Simulation summary

According to HSE06, C on O's site next to F on O's site in monoclinic ZrO2 (P21/c) (charge 0, spin 1/2, on the O site with 4 Zr at a mean 2.21 Å and the O site with 3 Zr at a mean 2.09 Å, about C1 symmetry) (remark: this charge is never the stable one) has a N↑ − N↓ summed over all C atoms of 0.68 electrons, a N↑ − N↓ summed over all F atoms of 0.00 electrons, a N↑ − N↓ summed over all O atoms of 0.17 electrons and a N↑ − N↓ summed over all Zr atoms of 0.14 electrons. At the DD-PBE0 on HSE06 geometries level, Mg on Si's site next to interstitial F in 4H-SiC (P63mc) (4H polytype, charge 0, spin 1/2, on the quasi-cubic site of Si, about Cs symmetry) shows a N↑ − N↓ summed over all C atoms of 0.90 electrons, a N↑ − N↓ summed over all F atoms of 0.02 electrons, a N↑ − N↓ summed over all Mg atoms of 0.04 electrons and a N↑ − N↓ summed over all Si atoms of 0.04 electrons. According to DD-PBE0 on HSE06 geometries, a nearest-neighbor C_O–La_Hf pair in orthorhombic HfO2 (Pca2_1, No. 29) (q = 0, S = 1/2, 4-fold coordinated O site with a mean Hf–O distance of 2.18 Å, approximate C1 symmetry) (remark: the electron may be partly the host's own) has a N↑ − N↓ summed over all C atoms of 0.59 electrons, a N↑ − N↓ summed over all Hf atoms of 0.10 electrons, a N↑ − N↓ summed over all La atoms of 0.02 electrons and a N↑ − N↓ summed over all O atoms of 0.28 electrons. According to PBEsol on HSE06 geometries, a nearest-neighbor C_Si–Ge_Si pair in β-Si3N4 (+1 charge state, S = 1/2, symmetry close to C1) has a N↑ − N↓ summed over all C atoms of 0.00 electrons, a N↑ − N↓ summed over all Ge atoms of 0.00 electrons, a N↑ − N↓ summed over all N atoms of 0.97 electrons and a N↑ − N↓ summed over all Si atoms of 0.03 electrons. At the DD-PBE0 on HSE06 geometries level, a Mo_C center in diamond (C) (spin-1/2 center with charge +1 and roughly C_2v symmetry) shows a N↑ − N↓ summed over all C atoms of 0.25 electrons and a N↑ − N↓ summed over all Mo atoms of 0.75 electrons. According to r2SCAN on HSE06 geometries, a nearest-neighbor C_O–S_O pair in beta-Ga2O3 (+1 charge state, spin-1/2, at O sites with 3 and 3 Ga neighbors at average distances of 1.91 and 1.91 Å respectively, near-C1 symmetry) (remark: this charge is never the stable one) has a N↑ − N↓ summed over all C atoms of 0.65 electrons, a N↑ − N↓ summed over all Ga atoms of 0.08 electrons, a N↑ − N↓ summed over all O atoms of 0.16 electrons and a N↑ − N↓ summed over all S atoms of 0.11 electrons. According to HSE06, a nearest-neighbor C_O–F_O pair in ordered Hf0.5Zr0.5O2 (Pc, No. 7) (polar o-phase, (001)-layered Hf/Zr superlattice, q = -2, spin-1/2, sites: O with 1 Hf + 2 Zr at 2.11 Å on average, and O with 2 Hf + 2 Zr at 2.19 Å on average, ~C1 local symmetry) has a N↑ − N↓ summed over all C atoms of 0.00 electrons, a N↑ − N↓ summed over all F atoms of 0.02 electrons, a N↑ − N↓ summed over all Hf atoms of 0.12 electrons, a N↑ − N↓ summed over all O atoms of 0.29 electrons and a N↑ − N↓ summed over all Zr atoms of 0.57 electrons.